Calculated properties

Calculations on Mg5YAg6(001) (No. 10) (thickness t = 14.2 Å) with DFT (PBEsol) yield a γ_surf of 1.0 J/m2.
Calculations on Hf2PdNi3Al2(11-20) (No. 156) (thickness t = 4.1 Å) with hybrid DFT (HSE06) (remark: doubtful: it includes the strain energy of another functional's geometry) yield a γ_surf of 2.0 J/m2.
With DFT (PBEsol), we obtain for IrCo2Ni2Al5(110) (No. 99) (thickness t = 4.1 Å) a γ_surf of 2.2 J/m2.
With PET-MAD-S 1.6 (machine-learned potential), we obtain for Cu8GaAl2(100) (No. 2) (thickness t = 7.1 Å) a γ_surf of 1.8 J/m2.
With PET-MAD-S 1.6 (machine-learned potential), we obtain for Li2PbF6(11-20) (No. 162) (thickness t = 5.0 Å) a γ_surf of 0.5 J/m2.
With DFT-LDA, we obtain for V2Mo5(001) (No. 12) (thickness t = 13.6 Å) (remark: doubtful: it includes the strain energy of another functional's geometry) a γ_surf of 3.8 J/m2.
Calculations on Hf3BSe3(010) (No. 11) (thickness t = 8.9 Å) with SevenNet-l3i5 (machine-learned potential) yield a γ_surf of 1.1 J/m2.
With hybrid DFT (HSE06), we obtain for Y5Te(110) (No. 123) (thickness t = 10.7 Å) (remark: doubtful: it includes the strain energy of another functional's geometry) a γ_surf of 0.8 J/m2.
Calculations on CsMo3S3(0001) (No. 176) (thickness t = 4.4 Å) with DFT (PBEsol) yield a γ_surf of 1.0 J/m2.
With SevenNet-0 (machine-learned potential), we obtain for Cd4ZnSeTe4(11-20) (No. 160) (thickness t = 8.9 Å) a γ_surf of 0.2 J/m2.
Calculations on CaZnIn(10-10) (No. 189) (thickness t = 6.3 Å) with vdW-DF2 (remark: doubtful: it includes the strain energy of another functional's geometry) yield a γ_surf of 0.6 J/m2.
Calculations on MoCr4(101) (No. 87) (thickness t = 10.6 Å) with MACE-MPA-0 (machine-learned potential) yield a γ_surf of 3.1 J/m2.
With hybrid DFT (HSE06), we obtain for the (001) surface of K2OsBr6 (C2/m) (5.9 Å film) a γ_surf of 0.1 J/m2.
With r²SCAN+SOC, we obtain for HfTi2Se(010) (No. 63) (thickness t = 14.6 Å) (remark: doubtful: it includes the strain energy of another functional's geometry) a γ_surf of 2.2 J/m2.
Calculations on Hf2As(10-10) (No. 189) (thickness t = 6.2 Å) with r²SCAN+SOC yield a γ_surf of 1.6 J/m2.
Calculations on PdGaO2(11-20) (No. 166) (thickness t = 7.3 Å) with DFT (PBEsol) yield a γ_surf of 1.3 J/m2.